Simulation summary

Crystal  System  Theory  Remark  Result
a-SiO2 with an OH site density of 4.1 sites/nm²  H2 adsorbed on a full inhibitor layer of 2,2,6,6-tetramethyl-3,5-heptanedione (enol) (bound by Hthd + OH* → C11H19O2* + H2O; 1.4 per nm²), 1.45 nm² cell  r2SCAN+rVV10  one patch of a glass that a learned potential made; the reference surface relaxed to a lower form; the slab has a lower form  difference in cell dipole moment, after minus before adsorption (positive if its positive end points outward) -0.03 e Å; zero-point energy correction to the adsorption energy 0.07 eV; entropy change on adsorption (harmonic approximation, 250 °C, 1 bar) -87 J/(mol K)
amorphous MoO3 surface bearing 4.1 OH groups per square nanometer, a model of the native oxide on Mo metal  acetylacetone (enol) adsorbed, 1.46 nm² cell  r2SCAN+rVV10  a structure isn't fully relaxed; one patch of a glass that a learned potential made  difference in cell dipole moment, after minus before adsorption (positive if its positive end points outward) 0.68 e Å; zero-point energy correction to the adsorption energy 0.08 eV; entropy change on adsorption (harmonic approximation, 250 °C, 1 bar) -197 J/(mol K)
bare (111) face of copper  benzoic acid adsorbed, 0.88 nm² cell  r2SCAN+rVV10  -  difference in cell dipole moment, after minus before adsorption (positive if its positive end points outward) 0.44 e Å; work function change upon adsorption -0.89 eV; zero-point energy correction to the adsorption energy -0.01 eV; entropy change on adsorption (harmonic approximation, 250 °C, 1 bar) -171 J/(mol K)
amorphous Si3N4 surface with 4.3 NH2 nm⁻² and 4.3 NH nm⁻²  WF6 adsorbed, 1.16 nm² cell  r2SCAN+rVV10  one patch of a glass that a learned potential made; the adsorbed molecule has a nearly broken bond; the slab has a lower form  difference in cell dipole moment, after minus before adsorption (positive if its positive end points outward) -0.74 e Å; zero-point energy correction to the adsorption energy 0.12 eV; entropy change on adsorption (harmonic approximation, 250 °C, 1 bar) -212 J/(mol K)
a-TiO2 with an OH site density of 4.1 sites/nm²  acetylacetone (enol) adsorbed, 1.46 nm² cell  r2SCAN+rVV10  one patch of a glass that a learned potential made  difference in cell dipole moment, after minus before adsorption (positive if its positive end points outward) 0.71 e Å; zero-point energy correction to the adsorption energy 0.03 eV; entropy change on adsorption (harmonic approximation, 250 °C, 1 bar) -198 J/(mol K)